ordered Ge0.25Si0.75 (Pmm2) / vdW-DF-cx / calculated maximum gap around the Fermi energy: 0.205 eV / calculated electronic gap between occupied and empty levels: 0.205 eV